DFT results

r2SCAN run on Li2InGaO4 in P2/m, #10 finished: Eg (r2SCAN, no SOC) = 3.57 eV